Compound & Space group & Case & Functional & Computed band gap [eV] & experiment \\
\hline
cubic Cs3Sb & Fm-3m & at 1 GPa & r2SCAN & 1.2 & Cs3Sb (DO3, Fm-3m) at ambient pressure: band gap 1.6 eV \\
NaAuBr2 & R-3m & at 2 GPa & AM05 & 0.9 & - \\
YGaIn₂N₄ & Pm, No. 6 & uniaxially strained by +2% along [001], zero transverse strain & HSE06@PBE & 1.5 & - \\
ZrO2 & P42/nmc & - & PBEsol & 3.9 & band gap 5.8 eV (tetragonal) \\